Calculated properties

r2SCAN gives Cu incorporated on an interfacial Sc lattice site in a commensurate Al3Sc(111)/Ru(0001) heterostructure (most open Sc site substituted, 1 solute/0.87 nm², supercell of 3:13 surface cells, relative rotation 16.1°, strain in Ru 2.7% and 2.7%) (remark: not checked against measurements; an idealized interface, with no sites tried inside the Ru) an energy change on moving the solute from a substitutional site in bulk Al3Sc to the segregation site of -0.35 eV.